Computed values

We ran PBEsol on adsorbed atomic F on the (0001) surface of Ru [P6$_{3}$/mmc] (F in a mid-terrace fcc site, bound to 3 terrace Ru atoms, one F per 8.1 Å of step, close-packed A step (square microfacet), unreconstructed vicinal (01$\bar{1}$9) surface, alternating A and B steps, mean terrace width 10.5 Å) and found that its perpendicular distance d$_{⊥}$ above the bulk-terminated terrace is 1.57 Å and its shortest F-Ru interatomic distance is 2.23 Å.
We ran PBEsol on the solute W on the (100) surface of Cu [Fm$\bar{3}$m] (unreconstructed vicinal (9 $\bar{1}$ 1) surface, steps along [011], terrace width 11.4 Å, one W per 7.6 Å of step length, W substituting for a surface-layer Cu atom in the middle of the terrace) and found that its perpendicular distance d$_{⊥}$ above the bulk-terminated terrace is -0.01 Å and its shortest W-Cu interatomic distance is 2.53 Å.